According to HSE06 hybrid DFT, F replacing O adjacent to F replacing O in ordered Hf0.5Zr0.5O2 (space group No. 7) (polar orthorhombic phase, Hf and Zr in alternate (001) planes, charge -1, spin 1/2, on the O site with 1 Hf and 2 Zr at a mean 2.11 Å and the O site with 1 Hf and 2 Zr at a mean 2.11 Å, about C1 symmetry, nucleus: Zr with 5 O at 2.17 to 2.80 Å and 2 F at 2.20 to 2.32 Å, with the most spin) (remark: this charge is never the stable one) has a net spin on the atom (in its Voronoi cell) of 0.454 electrons, a net s spin on the atom (in its PAW sphere) of 0.034 electrons, a net p spin on the atom (in its PAW sphere) of 0.001 electrons, a net d spin on the atom (in its PAW sphere) of 0.293 electrons and a net f spin on the atom (in its PAW sphere) of 0.001 electrons.
At the DD-PBE0 on HSE06 geometries level, O on N's site next to Si on Al's site in wurtzite AlN (space group P63mc) (charge -1, spin 1/2, about Cs symmetry, nucleus: Si with 3 N at 1.83 to 1.96 Å, part of the defect and with the most spin) shows a net spin on the atom (in its Voronoi cell) of 0.263 electrons.
According to PBEsol on HSE06 geometries, Mg on Si's site next to O on C's site in 4H-SiC (space group P63mc) (4H polytype, charge +1, spin 1/2, on the hexagonal site of C and the quasi-cubic site of Si, about C1 symmetry, nucleus: Si with 4 C at 1.86 to 1.90 Å, 1.86 Å from the atom with the most spin) has a net spin on the atom (in its Voronoi cell) of 0.010 electrons.
At the r2SCAN on HSE06 geometries level, Mg on C's site next to S on C's site in C (space group Fd-3m) (charge -1, spin 1/2, about Cs symmetry, nucleus: C with 3 C at 1.47 to 1.52 Å and 1 Mg at 1.80 Å, 2.61 Å from the atom with the most spin) (remark: this charge is never the stable one; probably depends on the cell's size) shows a net spin on the atom (in its Voronoi cell) of 0.024 electrons.
At the r2SCAN on HSE06 geometries level, Nb replacing Hf adjacent to Sn replacing Hf in monoclinic HfO2 (charge -2, spin 1/2, about C1 symmetry, nucleus: Hf with 7 O at 2.06 to 2.26 Å, 3.42 Å from the atom with the most spin) shows a net spin on the atom (in its Voronoi cell) of 0.007 electrons.
According to HSE06 hybrid DFT, F replacing O adjacent to an O monovacancy in ZrSiO4 (space group No. 141) (charge -2, spin 1/2, about Cs symmetry, nucleus: Zr with 7 O at 2.23 to 2.79 Å and 1 Si at 2.52 Å, with the most spin) has a net spin on the atom (in its Voronoi cell) of 0.545 electrons, a net s spin on the atom (in its PAW sphere) of 0.035 electrons, a net p spin on the atom (in its PAW sphere) of 0.002 electrons, a net d spin on the atom (in its PAW sphere) of 0.356 electrons and a net f spin on the atom (in its PAW sphere) of 0.001 electrons.
At the DD-PBE0 on HSE06 geometries level, Al replacing Y adjacent to Si replacing Y in cubic Y2O3 (space group No. 206) (charge 0, spin 1/2, on the Y site with 6 O at a mean 2.28 Å and the Y site with 6 O at a mean 2.28 Å, about C1 symmetry, nucleus: Y with 6 O at 2.20 to 2.72 Å, with the most spin) (remark: this charge is never the stable one) shows a net spin on the atom (in its Voronoi cell) of 0.243 electrons.
According to DD-PBE0 on HSE06 geometries, vanadium replacing Hf in zircon-type HfSiO4 (charge 0, spin 1/2, about D2d symmetry, nucleus: Hf with 8 O at 2.11 to 2.27 Å, 3.58 Å from the atom with the most spin, mean of 4 alike) has a net spin on the atom (in its Voronoi cell) of 0.000 electrons.
At the r2SCAN on HSE06 geometries level, Ir replacing Sn in cassiterite (SnO2) (charge +2, spin 1/2, about D2h symmetry, nucleus: Sn with 6 O at 2.05 to 2.08 Å, 5.87 Å from the atom with the most spin, mean of 4 alike) shows a net spin on the atom (in its Voronoi cell) of 0.000 electrons.
According to DD-PBE0 on HSE06 geometries, vanadium (V, which isn't a vacancy) on Zr's site in monoclinic ZrO2 (space group P21/c) (charge 0, spin 1/2, about C1 symmetry, nucleus: Zr with 7 O at 2.07 to 2.28 Å, 3.31 Å from the atom with the most spin) has a net spin on the atom (in its Voronoi cell) of 0.003 electrons.
According to DD-PBE0 on HSE06 geometries, S on a lattice site adjacent to Sn on a lattice site in diamond cubic Si (space group No. 227) (charge +1, spin 1/2, about C3v symmetry, nucleus: Si with 4 Si at 2.35 to 2.36 Å, 3.86 Å from the atom with the most spin, mean of 3 alike) (remark: probably depends on the cell's size) has a net spin on the atom (in its Voronoi cell) of 0.006 electrons.
At the DD-PBE0 on HSE06 geometries level, Sc replacing Al in α-Al2O3 (space group No. 167) (charge +1, spin 1/2, about C1 symmetry, nucleus: Al with 6 O at 1.84 to 1.97 Å, 1.92 Å from the atom with the most spin) shows a net spin on the atom (in its Voronoi cell) of -0.005 electrons.
According to r2SCAN on HSE06 geometries, O replacing P adjacent to Zn replacing Ga in zinc-blende GaP (charge -1, spin 1/2, about Cs symmetry, nucleus: Ga with 4 P at 2.35 to 2.37 Å, 3.92 Å from the atom with the most spin, mean of 2 alike) (remark: this charge is never the stable one) has a net spin on the atom (in its Voronoi cell) of 0.026 electrons.
At the DD-PBE0 on HSE06 geometries level, Co on Ge's site in rutile GeO2 (space group P42/mnm) (charge 0, spin 1/2, about D2h symmetry, nucleus: Co with 6 O at 1.87 Å, part of the defect and with the most spin) shows a net spin on the atom (in its Voronoi cell) of 1.002 electrons.
According to PBEsol on HSE06 geometries, Sc replacing La in hexagonal La2O3 (charge -1, spin 1/2, about Cs symmetry, nucleus: La with 7 O at 2.32 to 2.75 Å, 3.98 Å from the atom with the most spin, mean of 2 alike) (remark: the cell is far too small for this state) has a net spin on the atom (in its Voronoi cell) of 0.008 electrons.
At the DD-PBE0 on HSE06 geometries level, Fe replacing Ga adjacent to Sc replacing Ga in hexagonal GaN (charge 0, spin 5/2, about C1 symmetry, nucleus: Ga with 4 N at 1.94 to 1.95 Å, 3.21 Å from the atom with the most spin) shows a net spin on the atom (in its Voronoi cell) of 0.010 electrons.
At the HSE06 hybrid DFT level, Ir replacing Zn in wurtzite ZnO (space group No. 186) (charge 0, spin 3/2, about C3v symmetry, nucleus: Ir with 4 O at 2.13 to 2.15 Å, part of the defect and with the most spin) shows a net spin on the atom (in its Voronoi cell) of 2.287 electrons, a net s spin on the atom (in its PAW sphere) of 0.087 electrons, a net p spin on the atom (in its PAW sphere) of 0.031 electrons, a net d spin on the atom (in its PAW sphere) of 2.048 electrons and a net f spin on the atom (in its PAW sphere) of 0.001 electrons.
According to DD-PBE0 on HSE06 geometries, Hf replacing Si adjacent to Hf replacing Si in beta-Si3N4 (space group No. 176) (charge -1, spin 1/2, about C1 symmetry, nucleus: Hf with 5 N at 1.98 to 2.79 Å, part of the defect and with the most spin, mean of 2 alike) has a net spin on the atom (in its Voronoi cell) of 0.284 electrons.